DFT results

compound, system, theory, remark, result
(001)-oriented Si with an otherwise Cl-saturated 2×1 surface reconstruction, "reaction Si3H8(g) → Si3H7* + H* (dissociative adsorption) at the two atoms of one dimer (bare Si and bare Si), 2.36 nm² cell", HSE06-D3(BJ)//r2SCAN+rVV10, r2SCAN+rVV10 missed its lab check on barriers, E_act (adsorbed reactants → TS) 0.24 eV; barrier height measured from the separated reactants -0.66 eV; activation barrier for the reverse reaction 2.00 eV; overall ΔE‡ (greatest rise from any state to any that follows it) 0.24 eV
α-cristobalite SiO2(101) with 4.9 single silanols per nm², "etch step (*CH2)(*O)2SiF + HF(g) + NH3(g) → (*O)2SiF2 + *CH3 + NH3(g) (HF breaking the Si-C back bond, with NH3 as the proton's relay; CH2 in place of one of the site's O neighbours), 1.63 nm² cell", RPBE//r2SCAN+rVV10, r2SCAN+rVV10 missed its lab check on barriers, "E(TS) − E(adsorbed state) 2.57 eV; E_TS − E_separated reactants 1.65 eV; barrier for the reverse step, starting from the adsorbed products 1.69 eV"
AlN(101̄0) surface passivated with one fluorine atom on every top-layer aluminum and one hydrogen atom on every top-layer nitrogen, "etch step *AlF + *N + HF(g) + H2O(g) → *AlF-F + *N-H + H2O(g), where F is shared with Al (HF splitting its H-F bond over AlF and N, with H2O as the proton's relay), 0.93 nm² cell", r2SCAN+rVV10, not checked against measurements, E_act (adsorbed reactants → TS) 2.21 eV; energy of the transition state with respect to the infinitely separated reactants 0.95 eV; ΔE‡_rev (adsorbed products → TS) 0.31 eV
otherwise H-terminated diamond(001)-(2×1) surface, "reaction BH2* → BH* + H* (decomposition of an adsorbed fragment; the group's H moves to a surface C atom that is bonded to its site) at the two atoms of one dimer (C-BH2 and bare C), 1.01 nm² cell", ωB97M-V//r2SCAN+rVV10, r2SCAN+rVV10 missed its lab check on barriers; the surface rearranged as it relaxed, E_act 1.10 eV
Ge(111) with a monolayer of H (one on each outermost Ge atom), "etch step (*Ge)GeBr3 + HCl(g) → *GeH + GeBr3Cl(g) (HCl breaking the last Ge-Ge back bond), 1.25 nm² cell", rev-vdW-DF2//r2SCAN+rVV10, r2SCAN+rVV10 missed its lab check on barriers; a barrierless path may exist, "E_act (adsorbed reactants → TS) 2.13 eV; energy of the transition state with respect to the infinitely separated reactants 1.88 eV; ΔE‡_rev (adsorbed products → TS) 1.70 eV; largest forward energy span between any two states of the reaction profile, including desorption 2.13 eV"
"hydroxylated α-Al2O3(0001), with 15.3 bridging OH per nm²", "reaction O-Zr(NMe2)3* + H2O → O-Zr(NMe2)2(OH)* + HNMe2 (co-reactant's ligand exchange; following O-H* + Zr(NMe2)4 → O-Zr(NMe2)3* + HNMe2; the grafted Zr is bonded to one O and two OH of the surface), 1.37 nm² cell", RPBE//r2SCAN+rVV10, r2SCAN+rVV10 missed its lab check on barriers; a lower path may exist, "activation energy barrier relative to an intermediate state 0.66 eV; barrier height measured from the separated reactants 0.17 eV; reverse barrier, transition-state energy minus that of an intermediate 0.69 eV; maximum rise in energy from any state to a later one on the full reaction and desorption profile 0.66 eV"
HfSiO₄ in the amorphous state, "reaction Si-O + HCl → Si-Cl + H-O of one molecule with one Si-O bond, at one 1.62 Å bond picked as typical, with the attacked Si bonded to 4 O, and the leaving O to 2 Si at an angle of 138° to the bond", PBE0-D3(BJ) on r2SCAN+rVV10 geometries, "barely checked against measurements; a learned potential made the glass; other bonds change too; probably about 0.2 eV too low, to judge by coupled cluster on molecules; the search is unsure in glasses with a metal; includes the molecule's move from another atom, where it may react more easily; the attacked bond doesn't fully break", barrier to reaction from the molecule's energetically most favourable state beside the bond 0.90 eV
amorphous InGaZnO4 with 6.9 OH per nm², "reaction O-H* + Ta(NMe2)5 → O-Ta(NMe2)4* + HNMe2 (first ligand exchange), 1.16 nm² cell", r2SCAN+rVV10, this method missed its lab check on barriers; a barrierless path may exist; crowded by its periodic images; one patch of a glass that a learned potential made; the saddle may be that of another motion, forward barrier from an intermediate state 0.29 eV; E_TS − E(separated reactants) -1.67 eV
bare InP(111)A(2×2) slab, "reaction H2S(g) → SH* + H* (dissociative adsorption; SH goes to the In atom and H to the P atom) at two bonded surface atoms (bare In and bare P), 1.80 nm² cell", rev-vdW-DF2//r2SCAN+rVV10, r2SCAN+rVV10 missed its lab check on barriers, barrier height referenced to the adsorbed state 0.44 eV; E_TS − E(separated reactants) 0.08 eV; activation energy of the reverse reaction 0.90 eV
clean InN (112̄0), "reaction Sc (adatom) + In (top layer) → Sc (top layer) + In (adatom) (an adatom's exchange into the top layer), 1.40 nm² cell", RPBE//r2SCAN+rVV10, not checked against measurements, highest minimum-to-saddle barrier 0.06 eV
otherwise adsorbate-free Ge(111)-2×2 with adatoms, "reaction F* + H* → HF(g) (recombinative desorption) at an adatom and the nearest rest atom (Ge-F and Sn-H), 1.66 nm² cell", r2SCAN+rVV10, this method missed its lab check on barriers, E_act 1.19 eV; ΔE‡_rev (adsorbed products) 0.66 eV
β-Si₃N₄(0001) with mixed NH₂ (6.0 per nm²) and NH (6.0 per nm²) termination, "reaction N-SiCl3* + NH2 → N-SiCl2(NH2)* + Cl (ligand's substitution by a radical; following N-H* + SiCl4 → N-SiCl3* + HCl; the grafted Si is bonded to one NH of the surface), 1.50 nm² cell", HSE06-D3(BJ)//r2SCAN+rVV10 with a ωB97M-V cluster correction, not checked against measurements; its electronic state is in doubt, activation energy relative to the initial point of the path 0.35 eV; E_TS − E(separated reactants) 0.07 eV
bare In0.5Ga0.5As(110), "etch step *GaBr + HBr(g) → *GaBr-Br + H (on 1 As), where Br is shared with Ga (HBr splitting its H-Br bond; once the site has reacted with 1 HBr), 1.46 nm² cell", r2SCAN+rVV10, not checked against measurements; a barrierless path may exist; a higher saddle may lie on the way; the alloy is an ordered stand-in; the molecule first splits at other atoms; the saddle covers only a later part of the step, barrier height above the first point on the reaction path 0.94 eV; energy of the transition state with respect to the infinitely separated reactants -0.50 eV
"Si0.5Ge0.5(100)-(2×1), with one H on each dimer atom", "etch step (*Ge)(*Si)GeF2 + HF(g) → (*Si)GeF3 + *GeH (HF breaking the Ge-Ge back bond; once the site has reacted with 1 HF), at the Ge that starts bonded to F at 1.75, F at 1.77, Si at 2.39 and Ge at 2.43 Å, whose 2.43 Å bond breaks, 1.22 nm² cell", RPBE//r2SCAN+rVV10, r2SCAN+rVV10 missed its lab check on barriers; one random arrangement of the alloy, E_act (adsorbed reactants → TS) 1.92 eV; energy of the transition state with respect to the infinitely separated reactants 1.78 eV; reverse barrier height 1.38 eV
hydroxylated anatase TiO₂(001) with 4.7 terminal OH/nm², "reaction O-H* + O-TiBr3* → (O)2TiBr2* + HBr (later ligand exchange; following O-H* + TiBr4 → O-TiBr3* + HBr; the grafted Ti is bonded to one O and one OH of the surface), 1.28 nm² cell", HSE06-D3(BJ)//r2SCAN+rVV10, r2SCAN+rVV10 missed its lab check on barriers, E_act 0.50 eV; ΔE‡_rev (adsorbed products) 0.36 eV
"hydroxylated w-ZnO(101̄0) (3.0 terminal OH, 3.0 bridging OH and 3.0 H₂O per nm²)", "reaction O-H* + AlMe3 → O-AlMe2* + CH4 (first ligand exchange), 1.34 nm² cell", HSE06-D3(BJ)//r2SCAN+rVV10, r2SCAN+rVV10 missed its lab check on barriers, barrier height referenced to the adsorbed state 0.59 eV; E_TS − E(separated reactants) -0.98 eV; ΔE‡_rev (adsorbed products) 2.32 eV
GaN(101̄0) clean surface, "reaction NH3 → NH2* + H* (dissociative adsorption), 0.99 nm² cell", HSE06-D3(BJ)//r2SCAN+rVV10, r2SCAN+rVV10 missed its lab check on barriers, barrier height referenced to the adsorbed state 0.21 eV; E_TS − E(separated reactants) -1.41 eV; activation energy of the reverse reaction 0.28 eV
pristine GaAs(110), "etch step *GaF2 + HF(g) → *GaF2-F + H (on 1 As), where F is shared with Ga (HF splitting its H-F bond; once the site has reacted with 2 HF), 1.35 nm² cell", r2SCAN+rVV10, not checked against measurements; a barrierless path may exist; the molecule first splits at other atoms, ΔE‡ from an intermediate 0.48 eV; energy of the transition state with respect to the infinitely separated reactants -0.50 eV; activation barrier in the backward direction from an intermediate 0.53 eV
"NH₂/OH/NH-terminated a-Si₂N₂O (1.7, 3.4 and 3.4 groups/nm², respectively)", "etch step (*O)SiF3 + H2O(g) → *OH + SiF3(OH)(g) (H2O breaking the last Si-O back bond; once the site has reacted with 2 HF; the site also has a dative bond to *NH2), at the Si that starts bonded to F at 1.64, F at 1.64, F at 1.67, N at 1.74 and O at 1.77 Å, whose 1.77 Å bond breaks, 1.18 nm² cell", HSE06-D3(BJ)//r2SCAN+rVV10, "r2SCAN+rVV10 missed its lab check on barriers; a higher saddle may lie on the way; its edge-sharing tetrahedra may be unusually reactive; one patch of a glass that a learned potential made; one site of one small amorphous model; other bonds change too; the reference surface relaxed to a lower form; the surface is metastable, as it has a lower form", E_act (adsorbed reactants → TS) 1.76 eV; energy of the transition state with respect to the infinitely separated reactants 1.23 eV; activation barrier in the backward direction from an intermediate 1.87 eV
Au(111) clean surface, "reaction N2H4 → NH2* + NH2* (dissociative adsorption), 1.16 nm² cell", r2SCAN+rVV10, this method missed its lab check on barriers, barrier height referenced to the adsorbed state 1.42 eV; E_TS − E(separated reactants) 0.55 eV; activation energy of the reverse reaction 0.05 eV
α-AlF3(01-12) with one added AlF3 unit, "ligand transfer F* + AlCl(CH3)2 → CH3* + AlFCl(CH3), which hands CH3 to the added Al atom (originally bonded to 5 F; already with 1 CH3 in place of as many F), 1.92 nm² cell", ωB97M-V//r2SCAN+rVV10, r2SCAN+rVV10 missed its lab check on barriers; a higher saddle may lie on the way; a lower path may exist; the barrier may be largely the molecule's release from another site; the saddle covers only part of the step, "E(TS) − E(adsorbed state) 1.65 eV; E_TS − E_separated reactants -0.55 eV; barrier for the reverse step, starting from the adsorbed products 1.97 eV; effective activation energy E_a,eff (largest uphill climb from any state to a later one, desorption included) 2.94 eV"
LiF(100), "ligand transfer F* + SiH2Cl2 → Cl* + SiH2FCl, which hands Cl to a top Li atom (originally bonded to 5 F), 1.18 nm² cell", RPBE//r2SCAN+rVV10, r2SCAN+rVV10 missed its lab check on barriers; a higher saddle may lie on the way; a lower path may exist; the saddle may be that of another motion, "E(TS) − E(adsorbed state) 1.08 eV; E_TS − E_separated reactants 1.28 eV; barrier for the reverse step, starting from the adsorbed products 1.04 eV; effective activation energy E_a,eff (largest uphill climb from any state to a later one, desorption included) 1.28 eV"
otherwise H-saturated 3C-SiC(001)-2×1 slab, "reaction SiH2Cl* + H* → SiH2* + HCl(g) (elimination from an adsorbed fragment; the group's Cl leaves with the other site's H, and its Si atom bonds to that site) at the two atoms of one dimer (Si-SiH2Cl and Si-H), 1.52 nm² cell", ωB97M-V//r2SCAN+rVV10, not checked against measurements; a higher saddle may lie on the way; other bonds change too, E_act 3.18 eV; ΔE‡_rev (adsorbed products) 0.34 eV
"hydroxylated monoclinic ZrO2(-111), with 4.5 bridging OH per nm²", "reaction O-H* + Si2Cl6 → O-Si(SiCl3)Cl2* + HCl (first ligand exchange; SiCl3 = trichlorosilyl), 1.33 nm² cell", r2SCAN+rVV10, this method missed its lab check on barriers; a higher saddle may lie on the way; the saddle covers only part of the step, E_act (adsorbed reactants → TS) 1.00 eV; barrier height measured from the separated reactants -1.51 eV; maximum rise in energy from any state to a later one on the full reaction and desorption profile 1.57 eV